{"formula": "SrBe2PAs", "sg": "No. 107", "xc": "DFT-PBEsol", "remark": "without LO-TO splitting", "maximum zone-center phonon frequency (no LO-TO splitting) [cm-1]": 549}